First-principles data

| Crystal | Symmetry | Case | Functional | Remark | Result |
|---|---|---|---|---|---|
| tetragonal NdMnPO | P4/nmm, #129 | (101) face, P-terminated, with MnO beneath | r2SCAN | 4f levels left out | calculated band gap energy at the crystal face 0.59 eV |
| monoclinic Ba5CaTe6 | C2/m, #12 | (10-1) face, Te-terminated, with Ba5CaTe4 beneath | r2SCAN+rVV10 | - | outward relaxation of surface Te atoms relative to the slab center -0.06 Å |
| cubic Tb3Cu3Sb4 | I-43d, #220 | H at an interstitial site | DD-RSH-CAM | 4f levels left out | (0/+1) CTL above the VBM 0.36 eV; (0/+1) CTL below the CBM 0.00 eV |
| orthorhombic LaMnSi2 | Cmcm, #63 | Mo as a dilute alloying solute | r2SCAN | it replaces Mn | solution energy E_sol at solute saturation 0.57 eV; ΔV 1.2 Å³ per solute atom; solute magnetic moment 0.3 μ_B |